Simulation summary

[r2SCAN+D3(BJ)] ordered ZrS₀.₅Se₀.₅Te in P3m1, under an applied pressure of 1 GPa: D(E) averaged from about 0.2 eV below to about 0.2 eV above E_F = 0.144 states/eV per atom
[DFT-PBEsol] NiKF₂Cl₂ in P4/mmm, cell parameters taken from KTiF₂Cl₂: D(E) averaged from about 0.2 eV below to about 0.2 eV above E_F = 0.536 states/eV per atom
[r2SCAN+rVV10+SOC] PtZrS₃Te in P3m1: D(E) averaged from about 0.2 eV below to about 0.2 eV above E_F = 0.179 states/eV per atom
[TPSS] 4H hexagonal Ag, (0001) in-plane biaxial strain of +2%, no out-of-plane cell relaxation: D(E) averaged from about 0.2 eV below to about 0.2 eV above E_F = 0.282 states/eV per atom, average Fermi velocity = 13.47 10⁵ m/s
[HSEsol] CdPd₅P in P4/mmm: D(E) averaged from about 0.2 eV below to about 0.2 eV above E_F = 0.253 states/eV per atom
[DFT-PBEsol] VCs₂I₃F in Immm, uniaxially strained by +2% along [010]: D(E) averaged from about 0.2 eV below to about 0.2 eV above E_F = 0.402 states/eV per atom, spin polarization ratio near the Fermi energy = 100 %, largest on-site spin moment = 2.317 Bohr magnetons, strain-induced change in total energy = 1.419 meV atom⁻¹, σ (uniaxial, tension positive) = 0.729 GPa
[DFT (LDA)] CoMoZrHf in P4mm, cell parameters taken from HfZrMoRh: D(E) averaged from about 0.2 eV below to about 0.2 eV above E_F = 1.008 states/eV per atom, average Fermi velocity = 2.938 10⁵ m/s, spin polarization ratio near the Fermi energy = -4.68 %, largest on-site spin moment = 0.180 Bohr magnetons
[TASK] BiGa in Fm3̄m: D(E) averaged from about 0.2 eV below to about 0.2 eV above E_F = 0.523 states/eV per atom, average Fermi velocity = 12.98 10⁵ m/s